crystal & symmetry & system & functional & remark & result \\
\hline
Fe4Pt3Pd2 & C2/m & - & SevenNet-l3i5 (machine-learned potential) & doubtful: it relaxed to a cell whose proportions differ from the given one's by over 8% & bulk modulus 200 GPa \\
Hf2S5TaTe & P3m1 & Cl_S center (site 4 of 5), site fraction 1/20 & rVV10 & - & density of electronic states g(E) within roughly 0.4 eV on either side of the Fermi level 0.431 states/eV per atom \\
Br5PRb2(1 0 0) surface & I4mm & 11.6 Å slab & HSE06 hybrid DFT & - & calculated min. direct gap 3.125 eV \\
CSi7Sn2 & R3m & C_Si⁰ center (site 5 of 7), 40 atoms/cell & HSE06 hybrid DFT & - & density of electronic states g(E) within roughly 0.4 eV on either side of the Fermi level 0.073 states/eV per atom \\
AlGaSb2 & I-42d & Hg_Al center, site fraction 1/10 & r2SCAN meta-GGA & - & lattice parameter a 6.172 Å; unit-cell parameter c 12.32 Å; avg. dopant–NN distance (4 neighbors) 2.767 Å; lattice volume change on a per-atom basis 0.620 % \\
Hf3NZr6 & Cmc21 & - & r2SCAN meta-GGA & - & E_form -0.4 eV/atom \\
2H-S2Ta & P63/mmc & Rh_Ta center, site fraction 1/8 & r2SCAN+D3(BJ) & - & lattice parameter a 3.303 Å; unit-cell parameter c 12.06 Å; avg. dopant–NN distance (6 neighbors) 2.431 Å; lattice volume change on a per-atom basis -1.211 % \\
C2TaZr(0 1 0) surface & Pmmn & 4.6 Å slab & HSE06 hybrid DFT & - & calculated bandgap energy 0.0 eV \\
InAl3P4 & R3m & neutral P vacancy (site 3 of 4), 32-atom cell & optB86b-vdW & doubtful: the moment doesn't fit the electron count, so bands are partly filled on this k-mesh & total spin moment per cell 0.557 Bohr magnetons; highest spin moment of any atom 0.029 Bohr magnetons \\
AlFe4W & F-43m & Zn_Al center, site fraction 1/4 & PBEsol+DMFT & - & maximum long-time d-shell magnetic moment in the paramagnetic phase 0.897 Bohr magnetons; maximum equal-time d-shell moment 1.986 Bohr magnetons \\
In5ScTi4 & P4/mmm & - & MACE-MPA-0 (machine-learned potential) & - & Voigt–Reuss–Hill shear modulus 47.38 GPa; Young's modulus (Voigt–Reuss–Hill average) 120.9 GPa; C11 148.7 GPa; C12 45.21 GPa; C13 72.78 GPa; C33 128.5 GPa \\
Hf5ZrRu6 & Cmmm & - & optB88-vdW & - & density of electronic states g(E) within roughly 0.4 eV on either side of the Fermi level 0.327 states/eV per atom \\
RhSi2Ti2 & P4/mbm & Ga_Si center, site fraction 1/12 & GGA-PBEsol & - & substitution energy 1.0 eV \\
CoO8Re2 & P-3m1 & 2D sheet, layer number N = 1 & HSE06 hybrid DFT & - & net magnetization 0.3 Bohr magnetons per atom \\
MoSnW & I4/mmm & - & HISS & - & density of electronic states g(E) within roughly 0.4 eV on either side of the Fermi level 0.238 states/eV per atom \\
MgMo2Si2 & P4/mbm & (100) surface, 9.9 Å film & r2SCAN+SOC & - & surface energy 2.6 J/m^2 \\
CuOY3 & Cmcm & - & r2SCAN+D3(BJ)-ATM & - & density of electronic states g(E) within roughly 0.4 eV on either side of the Fermi level 0.744 states/eV per atom \\
Br2ClCs3(10-10) surface & P-3m1 & 8.7 Å slab & HISS & - & calculated bandgap energy 4.6 eV \\
Nb4Mo2Si3Ge & Amm2 & - & HSE06 hybrid DFT & - & density of electronic states g(E) within roughly 0.4 eV on either side of the Fermi level 0.465 states/eV per atom; energy relative to the composition-weighted average of Nb2MoSi2 and Nb2MoGe2 in their P4/mbm forms 0.526 meV/atom \\
Hf2IrSi2 & C2/m & Al substituting for Si, 1 in 12 & HSE06 hybrid DFT & - & density of electronic states g(E) within roughly 0.4 eV on either side of the Fermi level 0.254 states/eV per atom \\
Cr5V3 & Im-3m & Co_Cr center (next to 8 Cr), site fraction 1/20 & r2SCAN meta-GGA & - & lattice parameter a 5.749 Å; avg. dopant–NN distance (8 neighbors) 2.503 Å; lattice volume change on a per-atom basis -0.353 % \\
Be2Mg4S3Se2Te & Cm & - & PET-OMAD-S (machine-learned potential) & - & V/N 22 Å³ per atom \\
beta-AuTi3 & - & Pb_Ti center, site fraction 1/24 & r2SCAN+SOC & - & density of electronic states g(E) within roughly 0.4 eV on either side of the Fermi level 1.001 states/eV per atom \\
Au8BiCu4 & C2/m & - & OFR2 & - & density of electronic states g(E) within roughly 0.4 eV on either side of the Fermi level 0.370 states/eV per atom \\